DFT results

When the (Sc(Hf)–Ti(Hf)) defect complex in baddeleyite-type HfO2 (charge 0, spin 1/2, about C1 symmetry, nucleus: Ti with 7 O at 1.82 to 2.36 Å, part of the defect, 4.23 Å from the atom with the most spin) is calculated with HSE06 (remark: transition-metal guests' couplings missed their lab check; a lower, rearranged state exists), the ⁴⁷Ti hyperfine matrix eigenvalue with the smallest absolute value is 0.01 MHz, the principal titanium-47 hyperfine parameter of intermediate magnitude is 0.03 MHz, the ⁴⁷Ti principal hyperfine coupling constant (largest in magnitude) is -0.10 MHz and the core-polarization contribution to the ⁴⁷Ti isotropic hyperfine coupling is -0.06 MHz.